twofold-coordinated O with a dangling bond (bonded to two Al) near the a-Al2O3/monolayer-MoS2 interface, 1.6 Å into the amorphous Al2O3 from interface 1, total charge 0, reaction: O-H + H′2 → O-H′ + HH′ by HSE06+D3(BJ) + transition-state theory with a kT/h prefactor (remark: one path at one site in one model; an end point may not be fully relaxed; not checked against measurements) -> common logarithm of the zero-point-corrected back-reaction rate in s⁻¹ at 125 °C -5.3, common logarithm of the zero-point-corrected back-reaction rate in s⁻¹ at 400 °C 2.4
a Ga dangling bond (backed by three As) near the interface of Al2O3 on In0.5Ga0.5As(110), 1.2 Å into the In0.5Ga0.5As from interface 1, the upper (110) face of In0.5Ga0.5As against Al2O3, total charge 0, reaction: Ga• + H2O → Ga-OH + H by RPBE + transition-state theory with a kT/h prefactor (remark: one path at one site in one model; the released atom ends up bonded, not free; a carrier stays in the bands, so the reacting atoms have another charge; not checked against measurements) -> common logarithm of the zero-point-corrected back-reaction rate in s⁻¹ at 125 °C 2.3, common logarithm of the zero-point-corrected back-reaction rate in s⁻¹ at 400 °C 6.9
regular O atom near the interface of SiO2 on the polar faces of 4H-SiC, 0.9 Å into the amorphous SiO2 from interface 1, the Si face, (0001), of 4H-SiC against SiO2, total charge +1, reaction: H in a bond of the channel → H on the interface's O by HSE06 + transition-state theory with a kT/h prefactor (remark: one path at one site in one model; not checked against measurements) -> common logarithm of the zero-point-corrected back-reaction rate in s⁻¹ at 125 °C 0.1, common logarithm of the zero-point-corrected back-reaction rate in s⁻¹ at 400 °C 5.6
a Ge dangling bond (backed by two Ge and one Si) near the interface of SiO2 on relaxed Si0.25Ge0.75(001), 0.5 Å into the Si0.25Ge0.75 from interface 2, total charge 0, reaction: Ge• + NH3 → Ge-NH2 + H by r2SCAN + transition-state theory with a kT/h prefactor (remark: one path at one site in one model; the bonds that change differ from those named; the released atom ends up bonded, not free; not checked against measurements) -> common logarithm of the zero-point-corrected back-reaction rate in s⁻¹ at 125 °C 8.7, common logarithm of the zero-point-corrected back-reaction rate in s⁻¹ at 400 °C 10.7